Calculated properties

At the HSE06+BSE level, CClN [#107] (pressurized to 1.5 GPa) shows a binding energy of the lowest direct exciton of 2.946 eV, an energy of the lowest bright exciton of 4.782 eV and a refractive index at 589 nm with excitons of 1.729.
At the r2SCAN level, Ba2LuBiO6 [Fm-3m] shows a formation energy of -2.71 eV/atom.